Calculated properties

| Compound | Symmetry | Case | Theory | Result |
|---|---|---|---|---|
| AsLiSSe (010) | Cm | film thickness 5.3 Å | r²SCAN | CBM depth below vacuum 3.76 eV |
| CaMgGa2Al | I-4m2 | (100) surface, 10.6 Å film | r²SCAN | ⟨d_NN⟩ 2.699 angstrom; film thickness (nucleus to nucleus) 9.038 angstrom; closest atom–atom distance 2.444 angstrom |